Calculated properties

HgZnGa3As3Se2 [Pmn21] by r2SCAN+rVV10 -> total magnetic moment per atom 0.00 μB per atom
TiRhGe [Pnma] by r2SCAN -> theoretical density 8.20 g/cm3, energy relative to competing phases 13 meV/atom, cohesion energy 5.49 eV per atom, D(E_F) 0.79 per eV per atom
ScTi6Ru7 [R-3], (01-12)-oriented surface by r2SCAN -> vacuum work function 3.67 eV
TaMoB3 [Cmcm], (101) surface by r2SCAN -> specific surface energy 2.38 J/m^2